With HISS, we obtain for a near-interface oxygen vacancy at SiO2/4H-SiC(11-20) (interface 2, depth 3.0 Å into a-SiO2, 2 silicon neighbors) (remark: one site in one model; the same calculation in HSE06 missed its lab check) a disproportionation energy U_eff for 2 D^q → D^(q+1) + D^(q−1), q = +1 of -1.26 eV.
Calculations on BH2OH* → BHOH* + H* on Mo(111) with harmonic transition-state theory on r2SCAN+rVV10//rev-vdW-DF2 (remark: the same calculation in rev-vdW-DF2 missed its lab check on barriers) yield a decadic logarithm of the forward rate coefficient in s⁻¹ at 200 °C of 12.2, a decadic logarithm of the forward rate coefficient in s⁻¹ at 300 °C of 12.4, a decadic logarithm of the forward rate coefficient in s⁻¹ at 400 °C of 12.5, a common logarithm of the rate constant of the back reaction in s⁻¹ per site, at 300 °C and unit coverages of 8.8 and a log10 of the reactive uptake coefficient per gas-surface collision at T = 300 °C of 0.0.
With a collision-limit estimate on ωB97M-V//PBE0-D3(BJ), we obtain for the gas-phase reaction SeH(hmds) → SeH + hmds (hmds: bis(trimethylsilyl)amido) (remark: not checked against measurements) an upper limit of log10 k∞ (k∞ in s⁻¹) at 200 °C of -8.8, an upper limit of log10 k∞ (k∞ in s⁻¹) at 300 °C of -4.1 and an upper limit of log10 k∞ (k∞ in s⁻¹) at 400 °C of -0.7.
Calculations on CH2CHCHCO* → CHCHCHCO* + H* on Rh(111) with harmonic transition-state theory on r2SCAN+rVV10//rev-vdW-DF2 (remark: the same calculation in rev-vdW-DF2 missed its lab check on barriers; the slab's lower magnetic state isn't used) yield a decadic logarithm of the forward rate coefficient in s⁻¹ at 200 °C of 8.6, a decadic logarithm of the forward rate coefficient in s⁻¹ at 300 °C of 9.4, a decadic logarithm of the forward rate coefficient in s⁻¹ at 400 °C of 9.9, a common logarithm of the rate constant of the back reaction in s⁻¹ per site, at 300 °C and unit coverages of 7.6 and a log10 of the reactive uptake coefficient per gas-surface collision at T = 300 °C of 0.0.
Calculations on a F_i-F_i pair in 4H-SiC in P63mc (4H polytype, charge 0, C1 symmetry, local vibrational mode: the highest of 2, mainly a stretch of Si-F, in a phonon gap) with r2SCAN meta-GGA (remark: its lab check passed, but had no case like this) yield an isotope shift of the harmonic wavenumber (¹³C in place of ¹²C at a nearby C) of -10.0 cm-1.
With harmonic transition-state theory on RPBE//rev-vdW-DF2, we obtain for the reaction Si2H6* + Cl* → SiH3SiH2* + HCl* on Cu(111) (remark: an adsorbate has partly split) a log10(kf/s⁻¹) at 200 °C, per site at unit coverages of 2.7, a log10(kf/s⁻¹) at 300 °C, per site at unit coverages of 4.5 and a log10(kf/s⁻¹) at 400 °C, per site at unit coverages of 5.8.
With PBE0-D3(BJ), we obtain for the gas-phase reaction GeH3(OH) → GeH3 + OH (remark: not checked against measurements) a bond dissociation enthalpy, ΔH_298 of 401.8 kJ/mol and an entropy of reaction, ΔS_rxn (T = 298 K, P = 1 bar) of 141 J/(mol K).
Calculations on the etch step (*O)3SiF + HF(g) + HF(g) → (*O)2SiF2 + *OH + HF(g) (HF breaking the Si-O back bond, with a second HF as the proton's relay) on amorphous SiO2 with 1.4 free OH per nm² (at the Si that starts bonded to F at 1.58, O at 1.62, O at 1.64 and O at 1.66 Å, whose 1.66 Å bond breaks, 1.45 nm² cell) with r2SCAN+rVV10 (remark: one patch of a glass that a learned potential made; one site of one small amorphous model; the surface is metastable, as it has a lower form; charges from the smooth valence density) yield a transition-state Bader charge q of the reacting silicon atom of 3.24 e and a transition-state Bader charge q of the reacting oxygen atom of -1.54 e.
Calculations on a N_O-Si_Ga pair in beta-Ga2O3 in C2/m (charge 0, on the O site with 4 Ga at 1.87 to 2.07 Å and the Ga site with 4 O at 1.84 to 1.87 Å, atom: Si with 3 O at 1.67 Å and 1 N at 1.70 Å, part of the defect) with r2SCAN ΔSCF (remark: such values missed their lab check; the frozen core may make Si's shifts 10 to 20% too large) yield a ΔEB(Si 2p) relative to Si_Ga (q = +1) of -0.89 eV, an initial-state term of ΔEB(Si 2p) (reference: Si on the Ga site, defect charge +1) of -0.71 eV and a final-state screening term in ΔEB(Si 2p) relative to Si_Ga(q = +1) of -0.18 eV.
With ωB97M-V/C-PCM//B3LYP-D4, we obtain for Si-C bond breaking by F⁻ in the water-solvated Si(OSiH3)2(OH)-CH3 cluster model of a low-dielectric-constant organosilicate (3 additional explicit water molecules, 1 M etchant, associative mechanism) (remark: this method missed its lab check) a Gibbs energy change ΔG for forming the prereaction complex from the separated reactants at 25 °C of 26.5 kJ/mol, a ΔG‡(TS1) vs. separated reactants (Si–F formation, 25 °C) of 52.9 kJ/mol, a ΔGIM relative to the sum of the isolated reactants (adduct intermediate, T = 25 °C) of 40.2 kJ/mol, a ΔG(isolated reactants → transition state 2) for Si–C cleavage accompanied by H transfer at 25 °C of 164.2 kJ/mol and a G(product complex) − G(separated reactants) at 25 °C of -57.1 kJ/mol.
With harmonic transition-state theory on r2SCAN+rVV10//rev-vdW-DF2, we obtain for the reaction H2* → 2 H* on Al-terminated γ-TiAl(110) (remark: the same calculation in rev-vdW-DF2 missed its lab check on barriers; a lower path, on which other bonds change too, may exist; the slab's lower magnetic state isn't used) a decadic logarithm of the forward rate coefficient in s⁻¹ at 200 °C of 1.6, a decadic logarithm of the forward rate coefficient in s⁻¹ at 300 °C of 3.0, a decadic logarithm of the forward rate coefficient in s⁻¹ at 400 °C of 4.0, a common logarithm of the rate constant of the back reaction in s⁻¹ per site, at 300 °C and unit coverages of -4.5 and a log10 of the reactive uptake coefficient per gas-surface collision at T = 300 °C of -8.7.
With LAK on r2SCAN geometries, we obtain for an In atom (neighbours O at 2.14, 2.16, 2.17, 2.18, 2.24 and 2.31 Å; nearest metal Zn at 3.04 Å; 4.23 Å from the defect) at interstitial H (charge 0; as H on metal; nearest metals Zn at 1.7 Å, In at 2.1 Å, In at 2.5 Å, Zn at 2.9 Å and Zn at 3.0 Å) in amorphous indium-zinc oxide (1:2 In:Zn) (remark: a learned potential made the glass; the structure isn't a minimum in HSE06; this form is never the stable one in HSE06) a s-orbital spin population in the atom's PAW sphere of -0.002 electrons, a p spin population ρp inside the atom's PAW sphere of -0.001 electrons and a d-projected spin population within the atomic PAW sphere of 0.001 electrons.